DFT results

With r2SCAN ΔSCF, we obtain for an O atom (neighbours Ga at 1.89 Å (which has 4 O), In at 2.05 Å (5 O), In at 2.22 Å (5 O); 1.94 Å from the defect) at an O vacancy holding one H (charge -1; as H on metal; the missing O was bonded to 2 In and 1 Ga; nearest metals Ga at 2.1 Å, Ga at 2.3 Å, In at 2.6 Å, In at 2.8 Å and In at 3.5 Å) in glassy InGaZnO4 (remark: not checked against measurements; a learned potential made the glass; it may ionize in a larger cell; metals trap two of the electrons, and in HSE06 such forms are almost never as stable as charge +1; without the cell's charged background, about 0.2 eV higher per unit of positive charge) a core-level O 1s binding-energy shift (relative to its element's mean in the defect-free film) of -0.09 eV.